First-principles data

crystal  space group  case  functional  remark  result
tetragonal iron disilicide  -  -  LAK  -  density of states within about 0.2 eV of the Fermi level 0.377 states/eV per atom; mean Fermi velocity 2.617 10⁵ m/s
C4 Nb2 Si1 Ti1  P3m1  [112̄0] axis strained uniaxially by +1.6%  HSE06  -  density of states within about 0.2 eV of the Fermi level 0.275 states/eV per atom; energy relative to the unstrained cell 1.491 meV/atom; uniaxial stress, positive in tension 2.343 GPa
Zr-V-Rh compound Zr₂VRh  P4/mmm  -  r²SCAN  -  density of states within about 0.2 eV of the Fermi level 1.083 states/eV per atom; mean Fermi velocity 3.180 10⁵ m/s
copper indium antimonide Cu₂InSb₂  P3̄m1  using the Zn₂InSb₂ cell parameters  r2SCAN+SOC  -  density of states within about 0.2 eV of the Fermi level 0.463 states/eV per atom
Mg-Y-Hf compound Mg₃Y₂Hf  P4/mmm  -  HSE06  -  density of states within about 0.2 eV of the Fermi level 0.528 states/eV per atom
Hf2TiN2  R-3m  +3.38% shear strain between [0001] and [1-100]  WC  doubtful: the average over energy may be far from the value at the Fermi level itself, and can even change the other way  density of states within about 0.2 eV of the Fermi level 0.491 states/eV per atom
Sc3ZrCu2  P4/mmm  -  vdW-DF3-opt2  -  density of states within about 0.2 eV of the Fermi level 0.900 states/eV per atom
Ge1 Rh2 Si1 Zn4  P6̄m2  -  LDA  -  density of states within about 0.2 eV of the Fermi level 0.199 states/eV per atom
magnesium tantalum nitride MgTaN₂  I4₁/amd  -  r²SCAN  -  density of states within about 0.2 eV of the Fermi level 0.203 states/eV per atom
SmIr2Sn2  I4/mmm  -  PBEsol+SOC  -  density of states within about 0.2 eV of the Fermi level 2.076 states/eV per atom; largest spin moment on one atom 5.422 μB; largest orbital moment on one atom, in size 1.811 μB
Ta-W-Mo compound Ta₂W₂Mo  I4mm  [100] axis strained uniaxially by +3%  HSE06  -  density of states within about 0.2 eV of the Fermi level 0.452 states/eV per atom; energy relative to the unstrained cell 14.87 meV/atom; uniaxial stress, positive in tension 9.293 GPa
chromium tetraboride  Immm  [100] axis strained uniaxially by -1.6%  LDA  -  density of states within about 0.2 eV of the Fermi level 0.083 states/eV per atom; energy relative to the unstrained cell 2.829 meV/atom; uniaxial stress, positive in tension -7.885 GPa
NiAs-type scandium monotelluride  -  [11̄00] axis strained uniaxially by +2%  LDA  -  density of states within about 0.2 eV of the Fermi level 0.798 states/eV per atom; energy relative to the unstrained cell 2.143 meV/atom; uniaxial stress, positive in tension 1.293 GPa
Al1 Ga3 P1 Sb3  R3m  -  r2SCAN+D3(BJ)-ATM  -  density of states within about 0.2 eV of the Fermi level 0.030 states/eV per atom
tantalum vanadium silicide TaV₂Si₆  C222  using the TaNb₂Si₆ cell parameters  HISS  -  density of states within about 0.2 eV of the Fermi level 0.309 states/eV per atom
ZrPt2S2Te4  P3m1  +2.25% biaxial strain in the (0001) plane, other dimensions held  LDA  -  density of states within about 0.2 eV of the Fermi level 0.443 states/eV per atom; energy relative to the unstrained cell 12.72 meV/atom; mean in-plane stress, positive in tension 3.882 GPa